Computed values

When monoclinic HfTlS2Cl (P2_1/m) is calculated with HSE06, the calculated bandgap energy is 2.21 eV.